First-principles data

At the HSE06 level, Sr2Cu2CoO2S2 (I4/mmm) shows an energy of formation of -1.60 eV/atom.

According to r2SCAN, monoclinic Ca2Ir2Al (#15) has an energy of formation of -0.68 eV/atom.

At the r2SCAN level, orthorhombic BaCuO2 (#63) shows an energy of formation of -1.86 eV/atom.

At the r2SCAN level, HfTi3N4 (R-3m) shows an energy of formation of -1.92 eV/atom.

At the r2SCAN level, Hf7As4 (C2/m) shows an energy of formation of -0.95 eV/atom.

At the r2SCAN level, orthorhombic Gd3SbO7 (#63) shows an energy of formation of -3.16 eV/atom.

At the r2SCANh level, Ba4YbSn11O16 (Pm) (no spin) shows an energy of formation of -1.92 eV/atom.

According to r2SCAN, monoclinic Ca2VWO6 (#14) has an energy of formation of -2.90 eV/atom.

At the HSE06 level, orthorhombic La3AlS6 (#36) shows an energy of formation of -2.17 eV/atom.

At the HSE06+D3 level, tetragonal Sm2O2Te (#139) shows an energy of formation of -3.19 eV/atom.

According to PBEsol, cubic VW3 (#225) has an energy of formation of -0.09 eV/atom.

In experiments on Ag3AsO4 (P-43n), the formation enthalpy is -0.82175 eV/atom (298.15 K). According to r2SCAN, cubic Ag3AsO4 (#218) has an energy of formation of -0.74 eV/atom.

According to r2SCAN, orthorhombic Y16RhSi31 (#42) has an energy of formation of -0.61 eV/atom.

According to r2SCAN+U+rVV10, tetragonal MgCoO2 (#123) has an energy of formation of -2.14 eV/atom.

At the rev-vdW-DF2 level, La4N3 (R-3m) shows an energy of formation of -1.29 eV/atom.

At the r2SCAN level, cubic Ce4Rh12Si (#229) shows an energy of formation of -0.75 eV/atom.